With r2SCAN+rVV10, we obtain for the reaction NH3(g) → NH2* + H* (dissociative adsorption) at the two atoms of one dimer (bare Si and bare Si) on otherwise Cl-covered Si(001)-2×1 (2.36 nm² cell) a TS bond length of the new N-Si bond of 1.82 Å, a TS bond length of the new H-Si bond of 1.81 Å, a saddle-point distance R(N···H) of the bond broken in the reaction of 1.45 Å and an imaginary wavenumber of the transition state (lower limit) of 1394 cm-1.